When a surface Si atom (bonded to H and 2 Si, and to Si of the adsorbate; 0.1 Å above the adsorbate-free surface's top heavy atom; one of 2 alike) beside reacted SiH2 (inserted into a surface Si-Si bond) on H-terminated Si(100)-(2×1) (one H per dimer atom) (coverage 0.85 per nm²) is calculated with PBEsol ΔSCF on r2SCAN+rVV10 geometries (remark: its lab check passed, but had no case like this; other products may be lower), the core-level Si 2p3/2 binding energy (from the vacuum level of the adsorbate-free surface, calibrated to one measured line) is 104.22 eV and the core-level Si 2p3/2 binding-energy shift (relative to the substrate's own line) is 0.22 eV. When a surface Si atom (bonded to 3 O, and to O of the adsorbate; 1.0 Å below the adsorbate-free surface's top heavy atom) beside reacted benzaldehyde (inserted into a surface Si-O bond) on dehydrated a-SiO2 (strained, exposed Si sites, 1.4 free OH nm⁻²) (coverage 0.69 per nm²) is calculated with r2SCAN ΔSCF on r2SCAN+rVV10 geometries (remark: its lab check passed, but had no case like this; one small patch, and a learned potential made the glass; the surface is metastable, as it has a lower form; other products may be lower), the core-level Si 2p3/2 binding energy (from the vacuum level of the adsorbate-free surface, calibrated to one measured line) is 108.69 eV, the core-level Si 2p3/2 binding-energy shift (relative to the substrate's own line) is -0.12 eV, the initial-state part of the Si 2p3/2 shift (relative to the substrate's own line) is -0.16 eV and the final-state (screening) part of the Si 2p3/2 shift (relative to the substrate's own line) is 0.04 eV.